DFT results

single gas-phase pair of neutral O and Rb atoms, zero of energy at infinitely separated atoms, lowest electronic state obtained by scalar-relativistic LDA (remark: not checked against measurements) → interaction energy (0.45 Å apart) 842.8 eV, interaction energy (0.5 Å apart) 625.6 eV, interaction energy (0.6 Å apart) 364.0 eV, interaction energy (0.7 Å apart) 215.5 eV, interaction energy (0.8 Å apart) 125.5 eV, interaction energy (0.9 Å apart) 72.35 eV
single gas-phase pair of neutral Ar and Bi atoms, zero of energy at infinitely separated atoms, lowest electronic state obtained by scalar-relativistic Hartree-Fock (remark: not checked against measurements) → interaction energy (0.7 Å apart) 736.0 eV, interaction energy (0.8 Å apart) 455.5 eV, interaction energy (0.9 Å apart) 294.6 eV
single gas-phase pair of neutral O and Tl atoms, zero of energy at infinitely separated atoms, lowest electronic state obtained by scalar-relativistic LDA (remark: not checked against measurements) → interaction energy (0.2 Å apart) 10142.8 eV, interaction energy (0.25 Å apart) 6296.0 eV, interaction energy (0.3 Å apart) 4070.5 eV, interaction energy (0.35 Å apart) 2738.5 eV, interaction energy (0.4 Å apart) 1915.5 eV, interaction energy (0.45 Å apart) 1378.5 eV
isolated neutral Be–Be atom pair, zero of energy at infinitely separated atoms, lowest electronic state obtained by scalar-relativistic LDA (remark: not checked against measurements) → interaction energy (1.2 Å apart) 5.808 eV, interaction energy (1.3 Å apart) 4.055 eV, interaction energy (1.4 Å apart) 2.825 eV, interaction energy (1.5 Å apart) 1.809 eV, interaction energy (1.6 Å apart) 1.021 eV, interaction energy (1.8 Å apart) 0.213 eV